Simulation summary

At the r2SCAN+rVV10//rev-vdW-DF2 level, AlH2I* → AlHI* + H* on Al/Ir-terminated IrAl(110) (remark: the same calculation in rev-vdW-DF2 missed its lab check; a bond is so stretched that an adsorbate may be little more than its pieces) shows a forward barrier E_a,fwd, referenced to the adsorbed reactant of 0.12 eV.
According to rev-vdW-DF2, Me-amd loss from adsorbed Al(Me-amd)(CH3)2, giving Al(CH3)2* + Me-amd*, on Al/Co-terminated CoAl(110) (Me-amd: N,N'-dimethylacetamidinate) (remark: this method missed its lab check; a bond is so stretched that an adsorbate may be little more than its pieces; the barrier may be far too high, as the path may not begin at the reactant's lowest pose) has a forward barrier E_a,fwd, referenced to the adsorbed reactant of 0.47 eV.
According to r2SCAN+rVV10//rev-vdW-DF2, the elementary step CH3CH2CH2CH2* + * → CH3CH2CH2CH* + H* on Ru(10-11) (remark: the same calculation in rev-vdW-DF2 missed its lab check) has a forward barrier E_a,fwd, referenced to the adsorbed reactant of 0.39 eV.
At the optB88-vdW//rev-vdW-DF2 level, the fragmentation of Ru(CH3CH(CH2)CH3)Cl(CO)3 into RuCl(CO)3 and CH3CH(CH2)CH3 (all adsorbed) on the aluminum-terminated (100) facet of RuAl (remark: the same calculation in rev-vdW-DF2 missed its lab check) shows a forward barrier E_a,fwd, referenced to the adsorbed reactant of 0.53 eV.
At the RPBE//rev-vdW-DF2 level, the reaction CCN* → C2* + N* on Al-terminated Al3Ta(110) shows a forward barrier E_a,fwd, referenced to the adsorbed reactant of 1.55 eV.
According to RPBE//rev-vdW-DF2, the elementary step AlH2Cl* + * → AlH2* + Cl* on Cu(111) has a forward barrier E_a,fwd, referenced to the adsorbed reactant of 0.74 eV and an energy of the activated complex relative to the reactant in the gas phase of -0.26 eV.
At the RPBE//rev-vdW-DF2 level, the reaction Ti(CH2)* → Ti* + CH2* on Si-terminated C54-TiSi2(111) (remark: the saddle has no imaginary mode on a rigid slab) shows a forward barrier E_a,fwd, referenced to the adsorbed reactant of 0.81 eV.
According to RPBE//rev-vdW-DF2, the reaction Mo(NH2)(HI)I* → Mo(NH2)I* + HI* on Mo/N-terminated β-Mo2N(001) has a forward barrier E_a,fwd, referenced to the adsorbed reactant of 0.39 eV.